GGA-PBEsol gives Ga4NP3 (Pmm2) a lowest q = 0 optical phonon frequency ν_opt (minus sign if imaginary) of 89.03 cm-1.

PET-OMAD-S (machine-learned potential) gives In3P2Sb (I-4m2) (at 3 GPa) a V/N of 26.9 Å3/atom.

HSE06 gives the magnesium mercury zinc sulfide MgHgZnS3 (Pmm2) a theoretical electronic band gap of 2.12 eV.

r²SCAN gives TaIr (P4/mmm) (+1% uniaxial strain along [100]) (remark: without LO-TO splitting) a highest Γ-point phonon frequency of 175 cm-1.

r²SCAN gives intermetallic Hf3Nb5Ru4 (I4/mmm) (+2% uniaxial strain along [001], other dimensions held) a N(E) within ~0.4 eV of EF of 0.706 states/eV per atom, a strain energy of 4.282 meV/atom and a uniaxial stress (tension positive) of 4.165 GPa.

HISS gives BeHgGeS4 (I-4) a theoretical electronic band gap of 3.25 eV.

LDA gives the barium platinum arsenide BaPt2As (I-42d) an E_f of -0.59 eV per atom.

WC predicts that the magnesium zinc oxide Mg3ZnO4 (Pmm2) (-1.5% biaxial strain in the (001) plane) has a strain energy of 2.927 meV/atom and an average in-plane stress (σxx + σyy)/2 (tensile > 0) of -2.750 GPa.

MACE-MPA-0 (machine-learned potential) predicts that Ti4RuCu3 (P4mm) has an elastic constant C44 of 77.94 GPa, a VRH Poisson's ratio of 0.341, a speed of sound (longitudinal, polycrystalline) of 5.545 km s⁻¹, a shear sound speed (polycrystalline) of 2.724 km s⁻¹ and a Debye temperature derived from elastic moduli of 373.0 K.

LDA predicts that intermetallic LiHfPtGa (F-43m) has an effective mass of electrons of 2.05 m₀.

GGA-PBEsol gives ReB2-type RuB2 (+2% uniaxial strain along [0001], other dimensions held) a strain energy of 9.088 meV/atom and a uniaxial stress (tension positive) of 16.20 GPa.

SevenNet-0 (machine-learned potential) predicts that Ti2WSi2 (P4/mbm) has a V/N of 15.0 Å3/atom.

GGA-PBEsol gives BeAu2GeO4 (I-4) an E_f of -1.01 eV per atom.

LDA predicts that Co6CuRuAl4 (I4mm) has a N(E) within ~0.4 eV of EF of 1.045 states/eV per atom, a spin polarisation near the Fermi level of -39.77 % and a maximum site-projected spin moment of 1.248 Bohr magnetons.

r²SCAN gives the calcium lanthanum zirconium oxide CaLa2ZrO6 (R3) an elastic constant C33 of 126.1 GPa, an elastic constant C44 of 56.13 GPa, a VRH Poisson's ratio of 0.283, a speed of sound (longitudinal, polycrystalline) of 5.821 km s⁻¹, a shear sound speed (polycrystalline) of 3.201 km s⁻¹ and a Debye temperature derived from elastic moduli of 430.8 K.

PET-OMat-S (machine-learned potential) gives Sr2ZnCd3Pb2Si2 (C2) (remark: without LO-TO splitting) a highest Γ-point phonon frequency of 239 cm-1.